We ran PBEsol on r²SCAN geometries on amorphous Ti42Si8N50 with one Ti atom replaced by Sb (mean value over the sites sampled) (remark: not checked against measurements; a learned potential made the glass; some hops differ from the host atom's; other atoms move most in some hops; sites were chosen for an easy hop of the host's atom) and found that its activation energy of the vacancy hop relative to Ti's own (barrier difference less binding) is -0.74 eV.